adlayer of chd on Al-terminated RuAl(100), 1.07 nm² cell, chd: 1,3-cyclohexadiene by rev-vdW-DF2 => electron work function at a surface coverage of 0.9 nm⁻² 3.47 eV, Δq_Bader per adsorbate (mean, negative for electron gain) at 0.9 nm⁻² -1.58 e, electron work function at a surface coverage of 1.9 nm⁻² 3.54 eV, Δq_Bader per adsorbate (mean, negative for electron gain) at 1.9 nm⁻² -1.56 e, electron work function at a surface coverage of 2.8 nm⁻² 3.65 eV, Δq_Bader per adsorbate (mean, negative for electron gain) at 2.8 nm⁻² -1.54 e